Calculated properties

formula & system & theory & remark & result \\
\hline
gaseous Zn(Me-amd)2 & name: bis(N,N'-dimethylacetamidinato)zinc & G0W0@ωB97X-D3(BJ)//ωB97X-D3(BJ) & not checked against measurements & binding energy of occupied level 20 counted down from the HOMO, degenerate levels counted once 20.9 eV; binding energy of occupied level 21 counted down from the HOMO, degenerate levels counted once 22.6 eV; binding energy of occupied level 22 counted down from the HOMO, degenerate levels counted once 23.4 eV; binding energy of occupied level 23 counted down from the HOMO, degenerate levels counted once 26.1 eV; binding energy of occupied level 24 counted down from the HOMO, degenerate levels counted once 28.6 eV \\
gaseous ZnCl(OCH2CF3) & name: chloro(2,2,2-trifluoroethoxo)zinc & G0W0@ωB97X-D3(BJ)//ωB97X-D3(BJ) & not checked against measurements & binding energy of occupied level 20 counted down from the HOMO, degenerate levels counted once 38.7 eV; binding energy of occupied level 21 counted down from the HOMO, degenerate levels counted once 41.4 eV \\